Calculated properties

| Crystal | Symmetry | Method | Remark | E_form [eV per atom] |
|---|---|---|---|---|
| Bi3Ga4InP2 | R3m | LAK | doubtful: it includes the strain energy of another functional's geometry | -0.1 |
| ordered Ga0.5In0.5S0.5Se0.5 | R3m | PET-OMat-S (machine-learned potential) | - | -0.4 |
| PtTiZn | P4/nmm | PET-MAD-S 1.6 (machine-learned potential) | - | -0.6 |
| ordered Ga0.75Al0.25As0.5Sb0.5 | Pmm2 | PET-OMat-S (machine-learned potential) | - | -0.2 |
| AlNb2Sc | P4/mmm | GGA-PBEsol | - | -0.1 |
| BeCd4Te6Zn | Cm | r²SCAN | - | -0.5 |
| Be2Hg2S5Zn | I-4m2 | MACE-MPA-0 (machine-learned potential) | - | -0.6 |
| GeNbSiW | Pmm2 | vdW-DF-cx | doubtful: it includes the strain energy of another functional's geometry | -0.1 |
| W2TiB2 | P4/mbm | HSE | - | -0.6 |
| In6AlAs7 | I-4m2 | r²SCAN | - | -0.4 |
| AlHfIrSr | F-43m | r²SCAN | - | -0.2 |
| Al3BP3Sb | Amm2 | SOGGA | - | -0.2 |
| Hf3Ru2Fe | P4/mmm | GGA-PBEsol | - | -0.6 |
| BiInLi2Te4 | P2/m | PET-OMAD-S (machine-learned potential) | - | -0.5 |
| Ni7Ru | Fm-3m | SevenNet-0 (machine-learned potential) | - | 0.0 |
| MnNi4 | Immm | MACE-MPA-0 (machine-learned potential) | - | 0.0 |
| ordered Fr3TeSe0.5S0.5 | P3 | PBEsol+SOC | doubtful: it includes the strain energy of another functional's geometry | -0.9 |
| Mg4SbPN6 | Cm | LAK | doubtful: it includes the strain energy of another functional's geometry | -0.8 |
| InTi3Zn2 | P4/mmm | GGA-PBEsol | - | -0.2 |
| In2AlBSb4 | Amm2 | DFT-LDA | doubtful: it includes the strain energy of another functional's geometry | 0.2 |
| Cu2LaSn3 | P6/mmm | HSE | - | -0.3 |
| BNS2Y4 | P2/m | r²SCAN | - | -1.7 |
| BiO2SY | P3m1 | RPA@r²SCAN | doubtful: it includes the strain energy of another functional's geometry | -2.3 |
| F3Li2Rb | Immm | BLYP | - | -3.0 |
| AgLi2PS3Se | Cm | r²SCAN | - | -0.8 |
| AuGaLaZn2 | Imm2 | r²SCAN | - | -0.6 |
| O8Sc3Y | Cm | GGA-PBEsol | - | -3.0 |
| HgS2Sn | P6_3mc | MS2 | doubtful: it includes the strain energy of another functional's geometry | -0.2 |
| ordered HgSi0.25Ge0.75Te | P3m1 | r²SCAN+rVV10 | - | 0.1 |
| half-Heusler NiSiTi | - | DFT-LDA | - | -0.9 |
| FI2KSn | P2_1/m | r²SCAN+rVV10 | - | -1.8 |
| Sb2Zn | Pna2_1 | HSE | - | -0.1 |